Simulation summary

At the DFT (r2SCAN) level, rhombohedral In3Al2As2Sb3 (#160) (biaxially strained by -3% in the (0001) plane) shows an a-axis lattice constant of 4.252 angstrom, a lattice parameter c of 55.13 angstrom, a D_calc of 5.271 g cm⁻³, an average nearest-neighbor distance of 2.628 angstrom, a minimum first-shell distance around Sb of 2.657 angstrom and a maximum first-shell bond length around antimony of 2.793 angstrom. According to DFT (r2SCAN), rhombohedral HfZrTa2N4 (#160) has an atomic volume of 11.2 Å³/atom. At the DFT (PBEsol) level, monoclinic CaTeF6 (#12) shows a formation enthalpy of -2.71 eV per atom. According to EAM (force field), tetragonal Pt5Ni3 (#119) has a minimum optical phonon frequency ω_min at the Γ point (imaginary modes negative) of 81.20 cm-1. At the DFT (PBEsol) level, tetragonal PuNTe (#129) (biaxially strained by +1% in the (001) plane) shows a net magnetization of 1.16 μ_B/atom. At the DFT-LDA level, monoclinic YSc2Al3N6 (#8) (remark: doubtful: it includes the strain energy of another functional's geometry) shows a formation enthalpy of -1.95 eV per atom. According to DFT (PBEsol), tetragonal TaPd8 (#139) has a formation enthalpy of -0.34 eV per atom. According to hybrid DFT (HSE06), tetragonal LaAu6Si2 (#123) has a formation enthalpy of -0.40 eV per atom.